1. LiSnBr3 (lithium tin bromide) in R3c, no. 161, germanium at the tin position, 1 in 8: DD-PBE0 calculated largest eigenvalue gap in the neighborhood of the Fermi level 4.593 eV, calculated energy separation between the highest filled and lowest empty states 4.593 eV
2. Ba2P7I in P21/m, no. 11: GW (G₀W₀@r²SCAN) calculated largest eigenvalue gap in the neighborhood of the Fermi level 2.724 eV, calculated energy separation between the highest filled and lowest empty states 2.724 eV
3. Ag4Cu5 intermetallic in P-1, no. 2, (001) facet, 11.6 Å film: r2SCAN meta-GGA average distance from each atom to its closest neighbor 2.550 Å, distance between the top and bottom atomic planes of the slab 10.77 Å, shortest interatomic distance 2.453 Å
4. PdAu3Al intermetallic in C2/m, no. 12, neutral palladium-on-gold antisite defect (next to 1 Al, 7 Au and 4 Pd), 30-atom cell: DFT (PBEsol) density of states within about 0.4 eV of the Fermi energy 0.322 states/eV per atom
5. Zr4GeP2 in P21/m, no. 11, neutral vacant phosphorus site, 28-atom cell, from the pure elements: r²SCAN+SOC (remark: doubtful: it includes the strain energy of another functional's geometry) formation energy 3.85 eV
6. In3AlP2As2 in Amm2, no. 38, gallium at the indium position (site 2 of 2), 1 in 12: DFT (PBEsol) substitution energy -0.35 eV
7. Zr2Mo2C3 in R3m, (11-20) surface, 6.3 Å film: HSE06 hybrid DFT calculated energy gap 0.00 eV
8. CdAl4P4Se in R3m, neutral Al-on-P antisite (site 1 of 4), 40-atom cell: DD-r²SCANH (remark: doubtful) net spin magnetization integrated over the cell 0.500 μ_B, maximum spin magnetic moment on a single atom 0.067 μ_B
9. Cs2AgAuCl2Br4(100) in I4/mmm, no. 139, 11.3 Å film: HSE06 hybrid DFT E_vac − E_VBM 6.87 eV
10. Eu5Pd2 intermetallic in C2/c, no. 15, (001) facet, 3.8 Å film: DFT (PBEsol) surface energy per unit area 0.77 J/m2
11. SrZn4Ge3 (strontium zinc germanide) in P4/mmm, no. 123, hafnium at the strontium position, 12.5% Hf: optB88-vdW density of states within about 0.4 eV of the Fermi energy 0.239 states/eV per atom
12. Pt5Cu3 intermetallic in P1, no. 1, neutral vacant platinum site (site 4 of 5), 24-atom cell, Cu-rich: r2SCAN meta-GGA formation energy 1.13 eV
13. Hf3Rh2CuGaAl2 in Amm2, (010) surface, 12.4 Å film: HSE06 hybrid DFT density of states within about 0.2 eV of the Fermi energy 0.390 states/eV per atom
14. CuGa2AsSe2 in I-4m2, no. 119: r2SCAN meta-GGA cell parameter a 3.962 Å, cell parameter along the c axis 16.94 Å
15. Mg6ZrO8 (magnesium zirconium oxide) in Fm-3m, no. 225, phosphorus at the oxygen position (5-fold site), 1 in 32: rMS-RPBEl (remark: doubtful: it includes the strain energy of another functional's geometry) substitution energy 6.68 eV
16. K2CdGeSe4 in I-4, (100) surface, 3.8 Å film: HSE06 hybrid DFT surface energy per unit area 0.26 J/m2